[PET-OMat-S (machine-learned potential)] Al2BN3 [I-4m2]: cell volume per atom = 9 Å³/atom
[DFT-PBEsol] K2Pt [Fm-3m]: compression modulus = 17 GPa